Simulation summary

r2SCAN+rVV10 run on α-cristobalite SiO2(101) surface with 4.9 single silanol groups/nm², reaction O-SiH3* + tBuOH → O-SiH2(OtBu)* + H2 (co-reactant's ligand exchange; following O-H* + SiH3(NiPr2) → O-SiH3* + HNiPr2; the grafted Si is bonded to one O of the surface), periodic cell with a 1.63 nm² cross section finished: highest occupied level of the slab (after the step, with any gaseous product gone, relative to vacuum) = -7.10 eV, lowest unoccupied level of the slab (after the step, with any gaseous product gone, relative to vacuum) = -1.13 eV, change in the cell's outward dipole (after the step, with any gaseous product gone, from the surface before the step) = 0.30 e Å
r2SCAN-D4//ωB97X-D3(BJ) run on gas-phase oxygen transfer NbHCp2 + N2O → NbH(O)Cp2 + N2 (remark: the same calculation in ωB97M-V missed its lab check on activation energies; a far lower saddle may exist) finished: activation enthalpy at 298 K (from separated reactants, triplet path) = -39.4 kJ/mol
rev-vdW-DF2 run on clean (110) surface of molybdenum, band of the Mo-F stretch of F bonded to Mo and W (4 modes per cell) at the reacting site before the step WF5* → WF4* + F* (earlier: WF6 dissociates at its bond to F), lateral cell size 1.1 nm² (remark: not checked against measurements) finished: infrared intensity (per cell, field normal to the surface) = 6.2 km/mol
hybrid DFT (HSE06) run on wurtzite aluminum nitride (space group P6_3mc), (Y_Al–Zr_Al) defect complex, charge 0, spin 1/2, about Cs symmetry, nucleus: Al with 4 N at 1.86 to 1.90 Å, 3.21 Å from the atom with the most spin, mean of 2 alike (remark: the sign means little, as η is near 1) finished: quadrupole coupling eQVzz/h of ²⁷Al = 2.12 MHz, field-gradient asymmetry η = 0.94